Within rev-vdW-DF2, the CO2 adsorbate on Cu(111) is found to have a ΔE_ZPE upon adsorption of 0.01 eV, a total net Bader charge summed over the adsorbate atoms of -0.05 e, a ΔΦ upon adsorption (1 adsorbate per 0.9 nm²) of -0.06 eV and a highest unscaled harmonic adsorbate frequency ω_max of 2328 1/cm.
Within RPBE//rev-vdW-DF2, SiCl2F adsorbed on the (10-12) facet of NbSi2 with Si as the terminating layer (remark: the same calculation in rev-vdW-DF2 missed its lab check) is found to have a formation energy referenced to gas-phase HF, SiH4, HCl and H2 of -2.52 eV.
Within r2SCAN ΔSCF, the H_i-V_W complex in 2H-WSe2 (2H polytype, at the measured lattice, charge -1, atom: Se with 2 W at 2.48 Å, 2.6 Å from the defect) (remark: such values missed their lab check, which had only other elements; the ground state's spin is unsure) is found to have a Se 3d core-level shift relative to the perfect crystal of -1.35 eV, an initial-state contribution to the Se 3d core-level shift relative to the perfect crystal of -1.09 eV and a screening contribution to the Se 3d binding-energy shift with respect to the pristine crystal of -0.26 eV.
Within r²SCAN, P-doped 4H-SiC (P6₃mc, 1.3×10²¹ cm⁻³, 2.78% of Si sites substituted) (periodically repeated neutral dopants, k site coordinated by 4 C, r2SCAN lattice constants of the pristine host, site symmetry 3m, no SOC) (remark: not checked against measurements; another form is close in energy, and other methods may prefer it; the Fermi level is uncertain) is found to have a height of the Fermi level above the conduction band bottom of 0.364 eV.
Within r2SCAN + spin-orbit coupling, YRh3Si2 [P6/mmm] (crystal structure from r2SCAN) is found to have a Fermi velocity averaged over the Fermi surface of 8.43 ×10⁵ m/s.
Interstitial Al in rutile MgF2 [P42/mnm] (with the pure elements as reservoirs) was studied in r2SCAN with HSE06 band edges (remark: a lower state may be missing; an unsure finite-size correction; not checked against measurements), where its formation energy ΔEf with the Fermi level at the center of the bandgap equals -0.13 eV and its q minimizing the formation energy E_f(q) at EF = Eg/2 above the VBM equals 3 e.
the gas-phase reaction Si(CH3)2(N(CH3)2)2 + Si(CH3)(OSiH3)3 → Si(CH3)3(N(CH3)2) + Si(OSiH3)3(N(CH3)2) (second reactant: a molecular model of a methyl; surface modeled: a low-k organosilicate) was studied in transition-state theory with Eckart tunneling on ωB97M-V//ωB97X-D3(BJ) (remark: not checked against measurements), where its log10 of the reaction efficiency k/k_coll at 100 °C in the high-pressure limit equals -41.2, its log10 of the reaction efficiency k/k_coll at 200 °C in the high-pressure limit equals -34.4, its log10 of the reaction efficiency k/k_coll at 300 °C in the high-pressure limit equals -30.0 and its log10 of the reaction efficiency k/k_coll at 400 °C in the high-pressure limit equals -26.8.
Within transition-state theory on HSE06-D3(BJ)//r2SCAN+rVV10 with a CCSD(T) cluster correction, the reaction AsH2C(CH3)3(g) → AsHC(CH3)3* + H* (dissociative adsorption) at two bonded surface atoms (bare Si and bare Si) on otherwise H-passivated Si(110) surface (1.25 nm² simulation cell) (remark: r2SCAN+rVV10 missed its lab check on barriers) is found to have a log10 k (s⁻¹) for barrier crossing from the adsorbed state, 400 °C of 8.1, a log10 k (s⁻¹) for barrier crossing from the adsorbed state, 600 °C of 9.3, a log10 k (s⁻¹) for barrier crossing from the adsorbed state, 800 °C of 10.0 and a log10 k (s⁻¹) for barrier crossing from the adsorbed state, 1000 °C of 10.5.
The reaction [C2H3O2]* + Ru(chd)(CO)3 → [C2H3O2]Ru(chd)(CO)2* + CO (Ru(chd)(CO)3 = tricarbonyl(1,3-cyclohexadiene)ruthenium) at a full inhibitor layer of acetic acid (bound by AcOH + OH* → C2H3O2* + H2O; 3.4 per nm²), less one molecule per cell, on amorphous SiO2 with 4.1×10¹⁴ OH/cm² (1.45 nm² periodic slab model) was studied in optB88-vdW//r2SCAN+rVV10 (remark: not checked against measurements; one patch of a glass that a learned potential made; the slab has a lower form), where its final-state energy with products adsorbed, relative to reactants at infinite separation equals 0.42 eV and its overall reaction energy, separated reactants to separated products equals 0.75 eV.
The reaction Ta(NMe2)5 → C10H29N5Ta* + H* (by C-H scission; Ta(NMe2)5 = pentakis(dimethylamido)tantalum) at a full inhibitor layer of bis(dimethylamino)dimethylsilane (bound by SiMe2(NMe2)2 → SiC6H17N2* + ½ H2; 1.9 per nm²) on bare ruthenium(0001) (in-plane cell area 1.57 nm², pressure of the gas 10 Pa) was studied in transition-state theory on optB88-vdW//r2SCAN+rVV10 (remark: not checked against measurements; an unconfirmed saddle; the inhibitors move aside, over an unknown barrier; with estimated vibrations), where its Arrhenius activation energy of the reaction from the adsorbed state at 250 °C equals 1.45 eV, its decadic logarithm of the rate coefficient in s⁻¹ for reaction out of the adsorbed state at 250 °C equals -4.4 and its log10 of the reactive sticking coefficient at 250 °C equals -16.3.
Within r2SCAN+rVV10, wurtzite AlN alloyed with Mg and Ta at 16.7% and 8.33% of the cation sites, respectively ((0001) film, equibiaxial strain -3%, one SQS realization (Al36Mg8Ta4N48), lowest unconstrained path found for polarization switching in 48 f.u.) is found to have a volume per cation site (TS) of 21.58 Å³, a c/a (TS) of 1.698 and a computed Eg (at the transition state) of 2.13 eV.
The V_Si-O_C complex in 4H-SiC (4H, charge state +1, S = 3/2, hexagonal C and quasi-cubic Si sites, approximately Cs symmetry) was studied in PBEsol on HSE06 geometries (remark: such values missed their lab check; a state with opposed spins is lower; not HSE06's ground state; not corrected for spin contamination; values under 150 MHz may be the supercell's), where its electron spin dipole-dipole part of the fine-structure parameter D equals 1073 MHz and its magnitude of the zero-field splitting parameter E (spin-spin contribution only) equals 14 MHz.
Within r²SCAN, Ge [Fd-3m] (tensile loading in the [100] direction, uniaxial stress state) is found to have a strain energy at 30% tensile strain of 491.8 meV per atom.
dissociative ionization of gas-phase SiCl2Br2 by electron impact to give SiClBr2⁺ + Cl + 2e⁻ was studied in r2SCAN-D4//ωB97X-D3(BJ) (remark: not checked against measurements), where its 0 K thermochemical threshold energy equals 12.20 eV.
the gas-phase dissociation Te(vinyl)2 → Te(vinyl) + C2H3 was studied in ωB97M-V//ωB97X-D3(BJ) (remark: not checked against measurements), where its ΔE_diss(0 K) equals 2.57 eV.
6-atom Rh cluster on the TiN(111) surface terminated with a monolayer of O substituting for the next N layer (no reaction with the surface) was studied in GGA-PBEsol (remark: the same calculation in r2SCAN+rVV10 missed its lab check; rests on an intact structure that is metastable against reacting with the surface; the program warned about an electronic state; its magnetic state differs between methods; an idealized termination), where its energy of the heaped or upright form less the flat-lying form equals -2.03 eV.
Co(SiCl3)(CO)3⁻(g) → Co(CO)3⁻(g) + SiCl3(g) was studied in ωB97M-V//ωB97X-D3(BJ) (remark: not checked against measurements; far from the other functionals; the double hybrid and the other functionals disagree), where its energy of dissociation at 0 K equals 3.79 eV.
Within one-shot HSE06 on r2SCAN+rVV10 orbitals and geometries, a free-standing (111) film of 3 cation layers cut from monoclinic (P21/c) ZrO2 (bare) (remark: this method missed its lab check; the k-mesh can miss a band edge) is found to have an average bulk-referenced IP of the two surfaces of 7.95 eV.
the gas-phase reaction AlMe2Cl + H2O → AlMeCl(OH) + CH4 was studied in transition-state theory on r2SCAN-D4//PBE0-D3(BJ) (remark: not checked against measurements; the reactants first form a complex; the barrier from the reactants' complex may be much higher), where its log10(k_obs/s⁻¹) under pseudo-first-order conditions, 100 Pa co-reactant, 200 °C equals 5.5, its log10(k_obs/s⁻¹) under pseudo-first-order conditions, 100 Pa co-reactant, 300 °C equals 5.0 and its log10(k_obs/s⁻¹) under pseudo-first-order conditions, 100 Pa co-reactant, 400 °C equals 4.6.
Within transition-state theory on r2SCAN+rVV10, one Ar atom in H-free amorphous silicon oxycarbide with 9 at.% C (Si42C10O64 model) (bottleneck of one cell, ring = 10 Si + 1 C + 9 O, d(bottleneck center–nearest atom) = 2.33 Å in the unperturbed host, guest–host d_min = 2.57 Å for Ar···O) (remark: not checked against measurements; the glass is a bond-switching model; may hold only below about 10^5 Pa; uncertain by an order of magnitude or more; a real film may be far more permeable) is found to have a cell-specific log10 permeability (mol/(m s Pa), dilute gas, T = 25 °C) of -29.7.
Within r2SCAN with semicore states, an O atom (bonded to 2 Ga and 1 Zn at 1.83 to 1.97 Å) in InGaZnO4 in a low-density amorphous state at 5.24 g/cm³ (non-defective cell, melt-quench realization 2) (remark: such values missed their lab check; a learned potential made the glass) is found to have a ¹⁷O quadrupolar coupling constant C_Q of 5.67 MHz.
Within scalar-relativistic r2SCAN, a single gas-phase pair of neutral Ca and As atoms (lowest state found, V(r)/(Z_1Z_2e²/4πε_0r)) (remark: not checked against measurements) is found to have a screening function at r = 1.8 Å of 0.000640, a screening function at r = 2 Å of 0.000110, a screening function at r = 2.2 Å of -0.000161 and a screening function at r = 2.4 Å of -0.000364.
oxygen vacancy (V_O) close to the interface between amorphous SiO2 and amorphous InGaZnO4 (1.3 Å into the amorphous SiO2 from interface 2, total charge +1, reaction: among the atoms of Si-H-Si, a step that breaks In-O, Zn-O, Zn-O, O-Si and Si-H and forms In-O, Zn-O, Si-Si and O-H) was studied in HSE06 + transition-state theory with a kT/h prefactor (remark: one path at one site in one model; a more direct path may be much lower; an end point may not be fully relaxed; more than one step, with one saddle converged; not checked against measurements), where its lg(kf/s⁻¹), ZPE-corrected, at 125 °C equals -27.7 and its lg(kf/s⁻¹), ZPE-corrected, at 400 °C equals -10.9.
Within ωB97X-D3(BJ), the abstraction reaction TiCl4 + H → TiCl3 + HCl in the gas phase is found to have a molar reaction entropy ΔrS at T = 298 K and p = 1 bar of 55.4 J/(mol K) and a ΔZPE_rxn of 12.3 kJ/mol.
A Ga atom (bonded to 4 O at 1.81 to 1.92 Å) (the lower in coupling of 2 such) in amorphous indium gallium zinc oxide with an atomic ratio of In:Ga:Zn = 4:2:3 (non-defective cell, melt-quench realization 4) was studied in r²SCAN (remark: such values missed their lab check; a learned potential made the glass), where its gallium-71 quadrupolar coupling C_Q equals 18.8 MHz and its η (EFG) equals 0.78.
Ta [Im-3m] (isotropic in-plane tensile strain, (100) orientation, out-of-plane lattice spacing optimized) was studied in r²SCAN, where its out-of-plane strain at 5% biaxial strain equals -6.9 %, its out-of-plane strain at 6% biaxial strain equals -7.9 %, its out-of-plane strain at 8% biaxial strain equals -9.4 %, its out-of-plane strain at 10% biaxial strain equals -10.4 %, its out-of-plane strain at 12% biaxial strain equals -11.5 % and its out-of-plane strain at 14% biaxial strain equals -12.6 %.
the gas-phase reaction Ni(PMe3)2 → Ni(PMe3) + PMe3 was studied in a collision-limit estimate on ωB97M(2)//PBE0-D3(BJ) (remark: not checked against measurements; a ground state's spin is unsure), where its maximum possible log10 k∞ at 200 °C, k∞ in s⁻¹ equals -6.0, its maximum possible log10 k∞ at 300 °C, k∞ in s⁻¹ equals -1.7 and its maximum possible log10 k∞ at 400 °C, k∞ in s⁻¹ equals 1.3.
The reaction B-N + HF → B-F + H-N of one molecule with one B-N bond in amorphous SiBCN containing 8 atomic percent hydrogen (modeled as Si28B24N54C8H10) (at one 1.45 Å bond picked for a low transition state and for a low product, with the attacked B bonded to 3 N, and the leaving N to 1 H and 2 B at angles of 104° and 118° to the bond, at the transition state) was studied in r2SCAN+rVV10 (remark: the glass is a bond-switching model; the highest of 2 saddles; the attacked bond doesn't fully break), where its net atomic charge on the attacked B (Bader) equals 2.28 e, its q_Bader(leaving N) equals -1.99 e, its net atomic charge of the molecule's F from Bader analysis equals -0.79 e and its Bader charge of the transferred hydrogen equals 0.71 e.
Within r2SCAN-D4//ωB97X-D3(BJ), gaseous FeI(CO)4 (name: tetracarbonyliodoiron) (remark: not checked against measurements) is found to have a first vertical ionization energy of 8.20 eV and an adiabatic ionisation potential (AIP) of 8.21 eV.
Within r²SCAN, an extra Sb atom in organosilicate glass (SiCOH) with one methyl group to each Si (charge +2, Fermi level at mid-gap, mean over cells' lowest sites) (remark: not checked against measurements; the glass is a bond-switching model) is found to have an E_sol (ref. bulk Sb) of 5.96 eV and a dissolution energy with respect to a free Sb atom of 3.42 eV.
the P + N dissociation channel of the isolated PN molecule (parent molecule: phosphorus mononitride) was studied in CCSD(T)//ωB97X-D3(BJ) (remark: not checked against measurements), where its ΔE_diss(0 K) equals 6.07 eV.
The N_O-C_O complex in monoclinic HfO2 [P2_1/c] (charge +2, spin 1/2, on the O site with 3 Hf at a mean 2.08 Å and the O site with 3 Hf at a mean 2.08 Å, about C1 symmetry, nucleus: O with 4 Hf at 2.12 to 2.25 Å, 2.59 Å from the atom with the most spin) was studied in r2SCAN on HSE06 geometries, where its quadrupolar coupling constant χ of oxygen-17 equals -0.89 MHz and its local spin population from Voronoi analysis equals 0.023 electrons.